First-principles data

O vacancy near the interface of a SiO$_2$ layer on the polar faces of Al$_{0.25}$Ga$_{0.75}$N, 3.6 Å into the amorphous SiO2 from interface 1, the metal face, (0001), of Al0.25Ga0.75N against SiO2, at a site bonded to 2 Si by HSE06 (remark: one site in one model; this method missed its lab check) → vertical level above valence band of Al0.25Ga0.75N (charge +1 to +2) 0.54 eV, relaxation energy after the vertical transition (charge +1 to +2) 1.99 eV, mass-weighted displacement ΔQ between the charge states (+2/+1) 3.7 amu^½ Å